At the r²SCAN+SOC level, the Ta2WAl(110) surface (P4/mmm) (4.7 Å thick film) shows a density of states within about 0.2 eV of the Fermi level of 0.868 states/eV per atom.
According to HSE06, the InSn5(010) surface (Cmmm) (14.4 Å thick film) (remark: doubtful) has a density of states within about 0.2 eV of the Fermi level of 0.352 states/eV per atom.
According to mBEEF, a (001)-oriented film of Ta4Au (film thickness ~11 Å, {110}-oriented with respect to the parent cubic axes, Mo in place of the outermost Ta) has a density of states within about 0.2 eV of the Fermi level of 0.808 states/eV per atom.
At the HSE06 level, the ZrMoSi(100) surface (Pnma) (10.4 Å thick film) shows a density of states within about 0.2 eV of the Fermi level of 0.465 states/eV per atom.
According to r²SCAN+rVV10, the Ti4Co5Cu(110) surface (P4/mmm) (8.4 Å thick film) has a density of states within about 0.2 eV of the Fermi level of 0.694 states/eV per atom.
At the WC level, NbMoPt4 (Pmmm) shows a density of states within about 0.2 eV of the Fermi level of 0.601 states/eV per atom.
At the mTASK level, the Ta8Au(001) surface (I4/mmm) (6.8 Å thick film) shows a density of states within about 0.2 eV of the Fermi level of 0.934 states/eV per atom.
According to PBEsol, the (100) surface of Rh6CoPt2 (C2/m) (10.8 Å film) has a density of states within about 0.2 eV of the Fermi level of 1.617 states/eV per atom, a spin polarisation near the Fermi level of -2.81 % and a largest spin moment on one atom of 1.854 μB.
At the PBEsol level, the Zr8Au(100) surface (I4/mmm) (9.5 Å thick film) shows a density of states within about 0.2 eV of the Fermi level of 1.297 states/eV per atom.
At the HSE06 level, the Co2PtNi2(001) surface (C2/m) (4.0 Å thick film) (remark: doubtful: the run may have ended in a false, metastable or unconverged electronic or spin state) shows a density of states within about 0.2 eV of the Fermi level of 0.311 states/eV per atom, a spin polarisation near the Fermi level of -18.69 % and a largest spin moment on one atom of 2.170 μB.
At the r2SCAN level, the LaZnAsN(11-20) surface (P63mc) (8.0 Å thick film) shows a density of states within about 0.2 eV of the Fermi level of 0.706 states/eV per atom.
According to GAM, Sc4AsSe4 (I4/m) has a density of states within about 0.2 eV of the Fermi level of 0.369 states/eV per atom.
At the r²SCAN+D4 level, the (010) surface of Ca2Cu2Ga (C2/c) (11.1 Å film) shows a density of states within about 0.2 eV of the Fermi level of 0.585 states/eV per atom.
According to r2SCAN, the (001) surface of Hf2CN (I41/amd) (9.1 Å film) has a density of states within about 0.2 eV of the Fermi level of 0.153 states/eV per atom.
According to AM05, the AuAg5(110) surface (P4/mmm) (4.1 Å thick film) has a density of states within about 0.2 eV of the Fermi level of 0.248 states/eV per atom.
At the r2SCAN level, a (110) film of Ir2CoGe4 (about 10 Å thick (on the ordered crystal's own axes), with Al for the outermost Ge) shows a density of states within about 0.2 eV of the Fermi level of 0.555 states/eV per atom.